Computed values

Compound	Space group	System	Method	Remark	Result
LiIrGa₂	Fm3̄m	grain-boundary-free, perfectly rough surfaces (p = 0), orientationally averaged	r²SCAN with spin–orbit coupling + a Boltzmann size-effect model	not checked against measurements; its bulk resistivity comes from a calculation that missed its lab check	295 K resistivity of a square nanowire, 5 nm × 5 nm cross-section 36.6 μΩ-cm; 295 K resistivity of a square nanowire, 10 nm × 10 nm cross-section 27.7 μΩ-cm; 295 K resistivity of a square nanowire, 20 nm × 20 nm cross-section 23.4 μΩ-cm; 295 K resistivity of a square nanowire, 50 nm × 50 nm cross-section 21.0 μΩ-cm
conversion of HF + Hf(NH₂)₃(NHHf(NH₂)₃) to HfF(NH₂)₃ + Hf(NH₂)₄ in water	-	1 M undissociated species in pure water, implicit solvent only	ωB97M-V/SMD//B3LYP-D4	checked against only a few measurements; the continuum hydrates HF too weakly	Gibbs free energy of reaction at 25 °C -117.2 kJ/mol; ΔE_elec of reaction -106.4 kJ/mol
CH₃CCH₂ on Ni/Si-terminated NiSi(111) with 13.0 preadsorbed Si atoms per nm²	-	surface cell area 1.16 nm²	rev-vdW-DF2	-	shortest C–Si bond length between adsorbate and surface 1.92 Å; max. C-H bond length (adsorbate) 1.11 Å; longest C–C bond in the adsorbed species 1.55 Å
the aqueous cleavage of the Si-Si bond of Si(SiH3)(OH)F-SiH3 (a cluster model of silicon) by F⁻	-	3 further explicit waters, etchant at 1 mol/L, associative path	ωB97M-V/C-PCM//B3LYP-D4	this method missed its lab check	reactant-complex free energy at 25 °C, referenced to the free reactants 16.1 kJ/mol; relative Gibbs energy of intermediate 1 (adduct, 25 °C, separated reactants = 0) -3.1 kJ/mol; ΔG(TS2, Si–Si cleavage) vs. separated reactants at 25 °C 35.1 kJ/mol; second-intermediate free energy referenced to the free reactants (bond broken, entering group bonded to the centre, 25 °C) 24.2 kJ/mol; ΔG(TS3, 2 H transfers) vs. separated reactants at 25 °C 34.3 kJ/mol; product-complex free energy at 25 °C, referenced to the free reactants -120.0 kJ/mol
YF₃ surface with (010) orientation	-	reaction Y(TMEDA)* + 3 F* → Y vacancy + YF3(TMEDA)(g) (TMEDA = tetramethylethylenediamine) at a top Y atom (originally bonded to 8 F), 1.66 nm² surface cell	r²SCAN+rVV10	not checked against measurements	energy to desorb the etch product 5.60 eV
formation of MoO(NH₂NH)(OH)F₂ from MoO₂F₂ and N₂H₄ via gas-phase addition	-	-	transition-state theory with Eckart tunneling on ωB97M-V//ωB97X-D3(BJ)	not checked against measurements; may be far slower at low pressure	log₁₀ of the rate coefficient in cm³ molecule⁻¹ s⁻¹ at 100 °C in the high-pressure limit -22.7; log₁₀ of the rate coefficient in cm³ molecule⁻¹ s⁻¹ at 200 °C in the high-pressure limit -21.2; log₁₀ of the rate coefficient in cm³ molecule⁻¹ s⁻¹ at 300 °C in the high-pressure limit -20.1; log₁₀ of the rate coefficient in cm³ molecule⁻¹ s⁻¹ at 400 °C in the high-pressure limit -19.3
bare Ru(0001)	-	triethylaluminium adsorbed on a full inhibitor layer of aniline (bound by aniline → C6H6N* + ½ H2; 1.9 per nm²), 1.57 nm² cell	transition-state theory on rev-vdW-DF2//r²SCAN+rVV10	not checked against measurements; with estimated vibrations	Arrhenius parameter Ea of molecular desorption at 250 °C 1.64 eV; lg(k_des/s⁻¹), molecular desorption, T = 150 °C 0.3; lg(k_des/s⁻¹), molecular desorption, T = 250 °C 4.1; lg(k_des/s⁻¹), molecular desorption, T = 350 °C 6.6
gaseous RhHF2	-	name: difluorohydridorhodium	ωB97M-V//ωB97X-D3(BJ)	-	energy of the optimised cation relative to the vertically ionised molecule -0.18 eV; negative-ion energy change on relaxing from the neutral's geometry -0.27 eV
hydroxylated (111)-oriented slab of bixbyite Y₂O₃ with 3.1 bridged OH groups per nm²	-	Cl atom (in ClMoO2; bonded to Mo) of the adsorbed product of the step O-H* + MoO2Cl2 → O-MoO2Cl* + HCl, adsorbate coverage of 0.52 per nm²	r²SCAN ΔSCF on r²SCAN+rVV10 geometries	not checked against measurements; the product may have lower forms; less sure, as electrons probably drifted into a level that the hole pulls down	Cl 2p3/2 core-level shift with respect to Mo-bound Cl in gaseous MoO₂Cl₂ -1.98 eV; final-state relaxation contribution to the Cl 2p3/2 chemical shift from chlorine bonded to molybdenum in the free MoO₂Cl₂ molecule -0.95 eV
insertion TiCl₄(g) + SiH₂(g) → Ti(SiH₂Cl)Cl₃(g)	-	-	r²SCAN-D4//ωB97X-D3(BJ)	the same calculation in ωB97M-V missed its lab check on transition metals' reaction enthalpies	reaction enthalpy ΔHr (298 K) -164.3 kJ/mol
OH-covered a-Ta₂O₅ with 4.7 OH nm⁻²	-	reaction O-Hf(NEtMe)3* + H2O → O-Hf(NEtMe)2(OH)* + HNEtMe (co-reactant's ligand exchange; following O-H* + Hf(NEtMe)4 → O-Hf(NEtMe)3* + HNEtMe; the grafted Hf is bonded to one O and one OH of the surface), 1.27 nm² surface cell	r²SCAN+rVV10	not checked against measurements; one patch of a glass that a learned potential made	ΔE_ads before reaction (negative if bound) -0.88 eV; net reaction energy including product desorption, from separated reactants to separated products -0.19 eV; reaction energy at the most stable site found, from separated reactants to separated products -0.63 eV; ΔE_rxn from the separated reactants to the adsorbed products, prior to desorption -1.17 eV; product desorption energy 0.98 eV
gaseous MoCl4(OiPr)	-	name: tetrachloro(isopropoxo)molybdenum	ωB97M-V//ωB97X-D3(BJ)	-	Mo 4d AO contribution to the excess-electron MO (optimized anion) 66 %; Cl 3p AO contribution to the excess-electron MO (optimized anion) 22 %; O 2p AO contribution to the excess-electron MO (optimized anion) 6 %; share of the attached electron's orbital in the relaxed anion not accounted for by the isolated atoms' occupied shells 4 %; r_rms of the extra electron's orbital in the relaxed anion 1.6 Å
an isolated pair of neutral Se and W atoms	-	lowest electronic state found, the interaction energy over the bare nuclei's repulsion	scalar-relativistic r²SCAN	not checked against measurements	screening function at an interatomic distance of 0.35 Å 0.0833; screening function at an interatomic distance of 0.4 Å 0.0648; screening function at an interatomic distance of 0.45 Å 0.0514; screening function at an interatomic distance of 0.5 Å 0.0410; screening function at an interatomic distance of 0.6 Å 0.0257; screening function at an interatomic distance of 0.7 Å 0.0166
InGaZnO₄	P2/m	Hf_In–V_In complex, cation-ordered supercell, global-minimum configuration found per charge state	HSEsol	the supercell may bias an open shell's anisotropy; not checked against measurements	∂E^f/∂ε_biax, (001) plane, tensile ε > 0, q = -1, EF = VBM 25 meV/%; strain sensitivity of the charged-state formation energy at the VBM, q = -1, uniaxial tensile stress along [100], signed per unit tensile strain 20 meV/%
amorphous 1:3:6 indium-gallium-zinc oxide	-	Zn atom (neighbours O at 2.03, 2.04, 2.04 and 2.27 Å; nearest metal Zn at 2.89 Å; 2.03 Å from the defect) at an O vacancy (charge +1; the missing O was bonded to 1 Ga and 3 Zn; nearest metals Zn at 1.7 Å, Zn at 2.0 Å, Zn at 2.6 Å, Ga at 2.7 Å and Ga at 3.4 Å)	LAK on r²SCAN geometries	a learned potential made the glass; this form is never the stable one in HSE06	s-projected atomic spin population (PAW sphere) 0.025 electrons; np↑ − np↓ within the atomic PAW sphere 0.021 electrons; d component of the site-projected spin magnetisation (PAW sphere) 0.010 electrons
SiO2 on Si(001)	-	Si dangling bond (backed by three Si, a model of the Pb1 centre) near the interface, 0.6 Å into the Si from interface 2, total charge 0, reaction: Si-H → bare Si + H in a nearby bond	r²SCAN	one path at one site in one model; the same calculation in HSE06 missed its lab check	ETS − EIS 2.53 eV; energy of the transition state relative to the final state 0.65 eV; energy change of the reaction (products minus reactants) 1.88 eV